Computed values

HfSiO4 (P2, #3); GGA-PBEsol; mean distance from the Hf site to its 4 nearest neighbours 1.963 Å
GeHf3O8 (C2, #5); GGA-PBE; mean distance from the Hf site to its 4 nearest neighbours 1.947 Å
Ge2HfN4 (Cc, #9); GGA-PBEsol; mean distance from the Hf site to its 4 nearest neighbours 2.106 Å
HfSi2O6 (C2); GGA-PBE; mean distance from the Hf site to its 4 nearest neighbours 1.944 Å
HfGeSi4N8 (Pm, #6); GGA-PBEsol; mean distance from the Hf site to its 4 nearest neighbours 1.986 Å
HfSi4Ge5 (Cm); GGA-PBEsol; mean distance from the Hf site to its 4 nearest neighbours 2.624 Å